BiO$_{2}$ (bismuth tetroxide) [#15] was studied in HSE06 with spin-orbit coupling, where its Rashba character of the spin texture around the conduction band minimum in HSE06 equals 0.00 %, its valence-band-edge valley splitting calculated with HSE06 equals 0.000 meV and its HSE06 lowest direct band gap minus fundamental band gap, both including spin–orbit coupling equals 0.09 eV.